DFT results

compound & symmetry & case & theory & result \\
\hline
V$_2$CaO$_6$ & C2/m & (110) face & r2SCAN meta-GGA & surface energy γ 0.67 J/m^2 \\
Al2SeO6 & P42/mnm & - & HSEsol & V/N 8.7 Å³ per atom \\